crystal  symmetry  case  method  remark  result  lab value
NiPd  R-3m  -  DFT-PBE  doubtful: the k-mesh, or the interpolation on it, may be too coarse  highest spin moment of any atom 0.803 Bohr magnetons  -
ClInS4Sb2  C2/m  nanosheet, 2 layers  DFT (LDA)  -  conduction band minimum below the vacuum level 4.67 eV  -
O4Sn3  P42/mbc  -  optB86b-vdW  -  electron effective mass m* 0.31 m0  -
MoO9W2  P-3m1  -  DFT-PBEsol  -  a-axis length 5.378 Å; cell length c 6.584 Å; D_calc 6.119 g/cm3; avg. NN distance rNN 1.899 Å; average distance from W to its 6 nearest neighbors 1.904 Å  -
beta-TaNO  P21/c  (010) surface, 10.1 Å film  DFT-PBEsol  -  specific surface energy 3.33 J m-2  -
FeB-type SiTi  -  (100) surface, 6.5 Å film  DFT (r2SCAN)  doubtful: it includes the strain energy of another functional's geometry  specific surface energy 2.40 J m-2  -
Ga4In4AsP3Sb4  P3m1  -  B3LYP  doubtful: it includes the strain energy of another functional's geometry  formation energy referenced to the P3m1 phases of GaInAsSb and GaInPSb 0.455 meV atom⁻¹  -
Ga7Pt3  Im-3m  -  DFT-PBEsol  -  a-axis length 8.765 Å  a = 8.799 Å (Ir3Sn7 type (D8f))